First-principles data

Mo3O10Rb2 (C2/c)
functional: DFT-r2SCAN
bulk modulus B0: 23 GPa